diamond cubic Si [Fd-3m], Sb on Si's site next to interstitial N, charge +1, spin 1/2, about Cs symmetry, nucleus: Si with 4 Si at 2.33 to 2.36 Å, 3.72 Å from the atom with the most spin, mean of 2 alike by HSE (remark: sensitive to the k-mesh; the isotropic part lacks core polarization) => ²⁹Si isotropic hyperfine coupling constant -24.2 MHz, ²⁹Si dipolar hyperfine coupling T (A∥ = a_iso + 2T) -3.68 MHz